Simulation summary

diamond cubic silicon in No. 227, gold at a substitutional site complexed with the hydrogen interstitial, charge -1, spin 1/2, about C1 symmetry, nucleus: Si with 3 Si at 2.32 to 2.35 Å, 1 Au at 2.45 Å and 1 H at 2.62 Å, with the most spin | PBEsol on HSE06 geometries (remark: the isotropic part lacks core polarization) | ²⁹Si isotropic hf coupling (Axx + Ayy + Azz)/3 -74.6 MHz | b(²⁹Si) (A∥ = a + 2b) -20.4 MHz